Task: estimate the HSEsol result for a (101) film of Hf3Zn2In (about 12 Å thick ({301} on the underlying tetragonal axes)).
Answer: electronic density of states near the Fermi level (within about 0.2 eV) 0.768 states/eV per atom

Q: What does PBEsol give for a (110)-oriented slab of Ag1 Mg1 Y2 (about 10 Å thick, with Au for the outermost Ag)?
A: The electronic density of states near the Fermi level (within about 0.2 eV) is 1.060 states/eV per atom.

Q: What does PBEsol give for the (010) surface of NiAsS [Pca21] (16.8 Å film)?
A: The electronic density of states near the Fermi level (within about 0.2 eV) is 0.571 states/eV per atom.

Q: What does r²SCAN give for the (100) surface of Ca1 Sr5 Zn6 [Cmmm] (8.0 Å film)?
A: The electronic density of states near the Fermi level (within about 0.2 eV) is 0.852 states/eV per atom.

Task: estimate the optB88-vdW result for the (10-10) surface of IrCu3 [P63/mmc] (9.0 Å film).
Answer: electronic density of states near the Fermi level (within about 0.2 eV) 0.913 states/eV per atom

Q: What does LDA give for the (100) surface of CaZn2GaAl [I-4m2] (10.1 Å film) (remark: doubtful)?
A: The electronic density of states near the Fermi level (within about 0.2 eV) is 0.396 states/eV per atom.

Task: estimate the r²SCAN result for the (100) surface of CrB-type manganese monoboride (4.4 Å film).
Answer: electronic density of states near the Fermi level (within about 0.2 eV) 0.610 states/eV per atom, spin polarization around the Fermi energy -35.77 % and largest local spin magnetic moment μ_spin 3.388 μ_B

Q: What does TM give for Nb3 Se2 [I4/mmm]?
A: The electronic density of states near the Fermi level (within about 0.2 eV) is 0.428 states/eV per atom.

Task: estimate the HSE06 result for Al2 Co3 W1 [P4/mmm].
Answer: electronic density of states near the Fermi level (within about 0.2 eV) 0.169 states/eV per atom

Q: What does PBEsol give for the (110) surface of NbNi2Al3 [P4/mmm] (6.0 Å film)?
A: The electronic density of states near the Fermi level (within about 0.2 eV) is 0.651 states/eV per atom.

Q: What does LDA give for the (10-10) surface of V [Im-3m] (11.1 Å film)?
A: The electronic density of states near the Fermi level (within about 0.2 eV) is 1.698 states/eV per atom.

Task: estimate the rMS-RPBEl result for Hf1 N2 Sc1 [R-3m].
Answer: electronic density of states near the Fermi level (within about 0.2 eV) 0.222 states/eV per atom and avg. Fermi velocity v_F 8.784 10⁵ m/s

Task: estimate the PBEsol result for the (100) surface of Co1 Ge1 La1 N1 [P4/nmm] (5.7 Å film).
Answer: electronic density of states near the Fermi level (within about 0.2 eV) 0.711 states/eV per atom, spin polarization around the Fermi energy -33.41 % and largest local spin magnetic moment μ_spin 0.735 μ_B

Task: estimate the HSE06 result for the (110) surface of Ag1 Al1 Hf1 Pd1 [F-43m] (6.8 Å film) (remark: doubtful).
Answer: electronic density of states near the Fermi level (within about 0.2 eV) 0.575 states/eV per atom

Task: estimate the r²SCAN result for the (101) surface of Ba1 Ca1 Pt1 [P4/nmm] (12.2 Å film) (remark: doubtful).
Answer: electronic density of states near the Fermi level (within about 0.2 eV) 0.466 states/eV per atom

Task: estimate the HSE06 result for the (10-10) surface of Ge1 Si2 Ti3 Zr3 [P-62m] (18.2 Å film).
Answer: electronic density of states near the Fermi level (within about 0.2 eV) 0.551 states/eV per atom